Computed values

Task: estimate the TASK result for zinc molybdenum oxide (Zn2MoO4) [C2/c] (remark: doubtful: the cell may not be fully relaxed).
Answer: mean electron mass 0.64 m_e

Task: estimate the EV93 result for barium calcium selenide (BaCa3Se4) [I4/mmm].
Answer: mean electron mass 0.47 m_e

Q: What does DFT-HSE06 give for lutetium molybdenum nitride (LuMoN3) [Ama2] (remark: doubtful)?
A: The mean electron mass is 1.09 m_e.

Q: What does DFT-r2SCAN give for CdSbSe2Cl [C2/m]?
A: The mean electron mass is 0.29 m_e.

Task: estimate the MS2 result for hafnium oxide (HfO2) [Pa-3] (keeping the PtO2 lattice).
Answer: mean electron mass 0.57 m_e

Task: estimate the DFT-PBEsol result for tin zirconium oxide (Sn2ZrO4) [P42/mbc].
Answer: mean electron mass 0.45 m_e

Task: estimate the DFT (LDA) result for LiH3O2 [C2/m] (+0.75% biaxial strain in the (001) plane).
Answer: mean electron mass 0.53 m_e

Q: What does r2SCAN+D3(BJ) give for IrPO2F6 [Cmmm]?
A: The mean electron mass is 2.56 m_e.